Crystal	Space group	Method	Result
V<sub>5</sub>RuGe<sub>2</sub>	#115	PET-OMAD-S (machine-learned potential)	shear modulus (Hill average) 100.4 GPa; Young's modulus (Hill average) 256.8 GPa; elastic constant C11 335.6 GPa; elastic constant C12 126.0 GPa; elastic constant C13 109.8 GPa; elastic constant C33 384.0 GPa
CaZn<sub>3</sub>O<sub>4</sub>	#166	PET-OMat-S (machine-learned potential)	shear modulus (Hill average) 44.94 GPa; Young's modulus (Hill average) 122.1 GPa; elastic constant C11 229.8 GPa; elastic constant C12 121.2 GPa; elastic constant C13 87.43 GPa; elastic constant C33 243.0 GPa
CsNCO	#160	WC	shear modulus (Hill average) 3.15 GPa; Young's modulus (Hill average) 8.82 GPa; elastic constant C11 19.87 GPa; elastic constant C12 10.32 GPa; elastic constant C13 12.61 GPa
Rb<sub>2</sub>SeBr<sub>4</sub>	#139	SevenNet-l3i5 (machine-learned potential)	shear modulus (Hill average) 3.81 GPa; Young's modulus (Hill average) 9.62 GPa; elastic constant C11 12.70 GPa; elastic constant C12 2.45 GPa; elastic constant C13 4.16 GPa; elastic constant C33 13.96 GPa